Simulation summary

Calculations on one CO molecule on free-standing monolayer h-BN with a ten-atom hole (two fused rings) whose 8 rim atoms each carry one H (the relaxed defect's two sides differ, and one is called the upper, at the transition state for passing through) with r2SCAN+rVV10 yield a O-C bond length in the molecule of 1.136 Å, a hole enlargement (displacement away from the guest in the sheet plane, averaged over the nearest atoms) of 0.07 Å, a maximum displacement of the membrane atoms of 1.14 Å, a sheet deformation energy of 0.14 eV and a total magnetic moment of 0.00 μB.

Calculations on an isolated CO molecule on unsupported graphene with a V_6 pore (one hexagon removed) terminated by 6 H atoms, one per edge atom (at the vdW adsorption minimum) with r2SCAN+rVV10 yield a O-C bond length in the molecule of 1.134 Å, a maximum displacement of the membrane atoms of 0.19 Å and a total magnetic moment of 0.00 μB.